First-principles data

1. argutite (germanium oxide), Fe at an interstitial site: HSE06 hybrid DFT Fe–O nearest-neighbour bond length for charge +4 1.75 Å, Fe–O nearest-neighbour bond length for charge +3 1.80 Å, Fe–O nearest-neighbour bond length for charge +1 1.84 Å
2. hexagonal lanthanum(III) oxide [#164], Fe substituting for La: r2SCAN meta-GGA Fe–O nearest-neighbour bond length for charge +3 1.69 Å, magnitude of the Fe displacement from its lattice site for defect charge +3 0.67 Å, Fe–O nearest-neighbour bond length for charge +2 1.72 Å, magnitude of the Fe displacement from its lattice site for defect charge +2 0.80 Å, Fe–O nearest-neighbour bond length for charge +1 1.78 Å, magnitude of the Fe displacement from its lattice site for defect charge +1 0.78 Å